indium phosphide, O_P–S_P pair, charge +1, spin 1/2, about Cs symmetry, nucleus: P with 4 In at 2.55 to 2.58 Å, 2.58 Å from the atom with the most spin, mean of 2 alike by DD-PBE0 on HSE06 geometries (remark: this charge is never the stable one; the isotropic part lacks core polarization) → isotropic ³¹P hyperfine coupling a 105 MHz, axial ³¹P hyperfine coupling b (A∥ = a + 2b) 13.9 MHz